Calculated properties

hydroxylated m-ZrO2(001) (7.5 bridging OH/nm²) after adsorption of 0.9 HF/nm² (1.07 nm² cell) was studied in r2SCAN+rVV10 (remark: from a provisional projection), where its mean ICOHP per H–O bond, added H with 1 O neighbours equals -9.28 eV and its average H–O ICOBI of added H atoms coordinated to 1 O equals 0.78.
the dissociation of adsorbed SiHF2 into adsorbed SiHF and F on the Co/Si-terminated CoSi2(110) surface was studied in harmonic transition-state theory on RPBE//rev-vdW-DF2, where its log10 of the forward rate constant in s⁻¹ at 200 °C equals 5.4, its log10 of the forward rate constant in s⁻¹ at 300 °C equals 6.8, its log10 of the forward rate constant in s⁻¹ at 400 °C equals 7.8 and its log10 of the reverse rate coefficient in s⁻¹ per surface site at 300 °C, for unit coverages of the reacting species equals 9.8.
An O atom (bonded to 1 In, 1 Ga and 1 Zn; 3.33 Å from the defect) at an O vacancy holding one H (charge -1; as H on metal; the missing O was bonded to 2 In, 1 Ga and 1 Zn; nearest metals Zn at 2.0 Å, In at 2.2 Å, In at 2.3 Å, Ga at 2.5 Å and Ga at 3.3 Å) in non-crystalline In–Ga–Zn oxide with [In]:[Ga]:[Zn] = 4:1:1 was studied in HSE06 on r2SCAN geometries (remark: such values missed their lab check; a learned potential made the glass; it may ionize in a larger cell; metals trap two of the electrons, and in HSE06 such forms are almost never as stable as charge +1), where its ¹⁷O quadrupolar coupling constant C_Q equals 5.34 MHz.
Within transition-state theory on r2SCAN+rVV10, the reaction Si-O + CH3OH → Si-OCH3 + H-O of one molecule with one Si-O bond in BPSG oxide with atomic ratios B/Si = 3/14 and P/Si = 2/14 (simulation cell Si28B6P4O75) (at one 1.6 Å bond picked as typical, with the attacked Si bonded to 4 O, and the leaving O to 2 Si at an angle of 138° to the bond) (remark: not checked against measurements; the glass is a bond-switching model; a higher saddle may lie on the way; no tunnelling or back reaction) is found to have a pre-exponential factor including the ZPE term at 900 °C (log10 of the value in s⁻¹) of 13.3.
Within PBEsol on HSE06 geometries, the O_P–V_Ga complex in 3C-GaP (charge 0, spin 1, about C3v symmetry, nucleus: Ga with 4 P at 2.36 to 2.37 Å, 4.6 Å from the atom with the most spin, mean of 6 alike) (remark: the isotropic part lacks core polarization) is found to have an isotropic hf interaction constant a of ⁶⁹Ga of -4.18 MHz and a ⁶⁹Ga anisotropic hyperfine parameter b (A∥ = a + 2b) of -0.13 MHz.
The Y_Hf–V_O complex in monoclinic HfO2 (on the O site with 3 Hf neighbours at a mean 2.08 Å, net spin 0 μB at charge -1 and 1 μB at charge -2) was studied in DD-r2SCAN (remark: the pair isn't bound at some charges; the host also self-traps holes; such values missed their lab check), where its emission FWHM at 0 K for hole capture in charge state -2 equals 0.49 eV.
Within HISS, an O-vacancy–F complex near the SiO2/Si0.75Ge0.25(001) interface (Si0.75Ge0.25 strained to Si) (0.4 Å into the amorphous SiO2 from interface 1) (remark: one site in one model; not checked against measurements) is found to have a passivation reaction energy relative to F2 molecules, with the Fermi level at Si0.75Ge0.25 midgap (negative if exothermic) of -3.71 eV and a ΔE_r of passivation by HF releasing 1/2 H2 (ΔE_r < 0 exothermic), E_F = midgap of Si0.75Ge0.25 of -0.67 eV.
An O atom (bonded to 2 Ga and 1 Zn; 3.44 Å from the defect) at interstitial H (charge -1; as a hydroxyl; nearest metals Zn at 2.5 Å, Zn at 2.5 Å, Ga at 2.6 Å, Ga at 2.6 Å and Ga at 2.9 Å) in non-crystalline In–Ga–Zn oxide with [In]:[Ga]:[Zn] = 1:2:1 was studied in r2SCAN meta-GGA (remark: such values missed their lab check; a learned potential made the glass; metals trap two of the electrons, and in HSE06 such forms are almost never as stable as charge +1; includes a lasting rearrangement of the glass; the sign means little, as η is near 1), where its ¹⁷O quadrupolar coupling constant C_Q equals -4.51 MHz and its EFG tensor asymmetry equals 0.90.
a single Ni adatom on monolayer MoTe2 (unreacted with the surface) was studied in rev-vdW-DF2 (remark: the same calculation in r2SCAN+rVV10 missed its lab check; an atom lies within the surface; the program warned about an electronic state), where its energy required to remove the adatom from the surface to vacuum as a free atom equals 4.02 eV.
Within r2SCAN meta-GGA, vacancy-assisted cadmium migration in Al3Sc (No. 221) (on Al's site, paired with a vacancy of Al) (remark: not checked against measurements; activation energies built on it missed their lab check) is found to have a barrier to long-range 3D migration of 1.08 eV and an E_saddle,max (solute hops) − E_min (solute–vacancy pair) of 0.85 eV.
Within LAK on r2SCAN geometries, an O atom (bonded to 4 In at 2.12 to 2.38 Å) (the lower in coupling of 2 such) in amorphous In-Zn oxide (In:Zn = 5:1) (defect-free, quenched sample 7) (remark: such values missed their lab check; a learned potential made the glass) is found to have a ¹⁷O quadrupolar coupling constant C_Q of -2.38 MHz.
Within r2SCAN meta-GGA, Mg on Si's site next to a vacancy of C in 4H-SiC (P63mc) (in its lowest form at each charge) (remark: its two charges lie on unlike sites or axes; not checked against measurements) is found to have a trap level E_t − E_v (1+/0) of 0.13 eV, a dε(+1/0)/dP, referenced to the VBM of 1 meV/GPa and a rate of change with pressure of E_C − E_T for the (+1/0) level of 2 meV/GPa.